Computed values

Q: What does VASP (PBE+U) give for Li–O in AlN?
A: The defect level above the VBM is 1.341 eV, the h⁺ capture barrier is 0.220 eV and the electron radiative capture coefficient is 0.198 10⁻¹³ cm³/s.

Q: What does VASP (PBE+U) give for C in GaN?
A: The defect level above the VBM is 0.8810 eV, the h⁺ capture barrier is 0.205 eV, the DLTS peak temperature Tm is 402 K and the electron radiative capture coefficient is 0.485 10⁻¹³ cm³/s.

Task: estimate the VASP (PBE+U) result for Ba in a 600 nm thick Ga₁₈In₁₈N₃₆ layer doped to 1 × 10¹⁷ cm⁻³.
Answer: defect level above the VBM 1.042 eV, log10 of the nonradiative SRH lifetime -8.85 s, OCV 1.13 V and log₁₀ Jd -13.5 A/cm²

Task: estimate the HSE06 with charge correction, band edges from PBE+U corrected to HSE06 result for the Hg impurity in 1000-nm-thick Ga₁₉In₁₇N₃₆ with a doping concentration of 3 × 10¹⁶ cm⁻³.
Answer: defect level above the VBM 0.7621 eV

Q: What does VASP (PBE+U) give for the C center in Al₁₀Ga₂₆N₃₆?
A: The defect level above the VBM is 1.075 eV, the log₁₀ of the hole capture constant cp is -7.46 cm³/s, the DLTS peak temperature Tm is 498 K and the electron radiative capture coefficient is 0.408 10⁻¹³ cm³/s.

Task: estimate the VASP (PBE+U) result for the Be center in Al₁₄Ga₂₂N₃₆.
Answer: defect level above the VBM 0.7426 eV, log₁₀ of the hole capture constant cp -4.45 cm³/s, luminescence energy E_lum 2.31 eV and electron radiative capture coefficient 0.206 10⁻¹³ cm³/s